1. Ga_i in amorphous SiO₂, charge +3, mean over cells' lowest sites: r²SCAN (remark: this method missed its lab check; a learned potential made the glass) distance from Ga to its nearest atom 1.77 Å
2. cubic Ge (space group Fd-3m, no. 227), substitutional Ga on the Ge site at the 90° Shockley partial dislocation, Burgers vector 1/6⟨112⟩, line along ⟨110⟩, glide plane (111), core structure: glide set, with the double-period reconstruction, one defect per 16.1 Å of line: r²SCAN distance from Ga to its nearest atom (in the bulk, charge -1) 2.43 Å, Löwdin charge of Ga (in the bulk, charge -1) -0.12 e
3. hexagonal Ru (space group P6₃/mmc, no. 194), substitutional Ga solute on the Ru site at the core of a basal-slip ⟨a⟩ edge dislocation, Burgers vector 1/3⟨11-20⟩, line along ⟨1-100⟩, glide plane (0001), one defect per 9.3 Å of line: PBEsol distance from Ga to its nearest atom (in the bulk) 2.66 Å, Löwdin charge of Ga (in the bulk) -0.73 e
4. Cu (space group Fm-3m), Ga on Cu's site at the 1/2⟨110⟩ edge dislocation, Burgers vector 1/2⟨110⟩, line along ⟨112⟩, glide plane (111), one defect per 8.7 Å of line: PBEsol distance from Ga to its nearest atom (in the bulk) 2.54 Å, Löwdin charge of Ga (in the bulk) -1.50 e
5. Ga-atom interstitial in amorphous SiCN:H film material with hydrogen concentration of 39 at.%, charge 0, mean over cells' lowest sites: r²SCAN (remark: this method missed its lab check; the glass is a bond-switching model) distance from Ga to its nearest atom 1.70 Å
6. extra Ga atom in amorphous SiOₓ with x = 1.5, charge +1, mean over cells' lowest sites: r²SCAN (remark: this method missed its lab check; the glass is a bond-switching model) distance from Ga to its nearest atom 2.40 Å
7. cubic GaAs (space group F-43m, no. 216), Ga-core 90° Shockley partial with Ga on the As site,, Burgers vector 1/6⟨112⟩, line along ⟨110⟩, glide plane (111), core structure: glide set, with the double-period reconstruction, one defect per 16.0 Å of line: r²SCAN distance from Ga to its nearest atom (in the bulk, charge -1) 2.38 Å, Löwdin charge of Ga (in the bulk, charge -1) -0.25 e, Hirshfeld moment of Ga (in the bulk, charge -1) 0.20 μB
8. an extra Ga atom in amorphous Al2O3, charge +3, mean over cells' lowest sites: r²SCAN (remark: this method missed its lab check; a learned potential made the glass) distance from Ga to its nearest atom 1.82 Å